Simulation summary

When the point defect Sb_S (next to 3 Bi) in ScBiS₃ (scandium bismuth sulfide) in P2₁/m (1 in every 24 substituted) is calculated with hybrid DFT (HSE06), the energy of substitution is 1.7 eV.
We ran DFT (PBEsol) on the point defect Lu_Sc in Sc₂C (scandium carbide) in P-3m1 (1 in every 18 substituted) and found that its DOS within ~0.4 eV of EF is 0.819 states/eV per atom.
When Sc₂BiO₂ (scandium bismuth oxide) in I4/mmm is calculated with DFT (PBEsol), the ΔHf is -2.6 eV per atom.
We ran PBEsol+DMFT on the (10-11) surface of Co2Sb3 in R-3c (7.9 Å film) and found that its theoretical Eg is 0.0 eV.
When Cd6 S2 Se1 Te3 in Cm is calculated with Stillinger-Weber (force field), the average volume per atom is 30 A^3/atom.
We ran r²SCAN+D4 on the (11-20) facet of CuInO₃ (copper indium oxide) in R3m (film 10.2 angstroms in thickness) (remark: doubtful: the cells may differ in a second way, such as a distortion that only some of them made, so their differences needn't come from the stated change) and found that its IP is 6.1 eV.
When the (100) facet of O1 S2 Sb2 in Cmc2₁ (film 5.8 angstroms in thickness) is calculated with rVV10 (remark: doubtful: it includes the strain energy of another functional's geometry), the γ_surf is 0.6 J/m².
We ran hybrid DFT (HSE06) on Al substituting for Ge (site 2 of 4) in Sn5Ge4Si7 in Pm (12.5% Al) and found that its theoretical energy gap between occupied and unoccupied states is 0.000 eV.